| Compound | Symmetry | Method | Volume [Å³/atom] |
|---|---|---|---|
| CaMgYTaO6 | F-43m, cubic | HSE | 11.9 |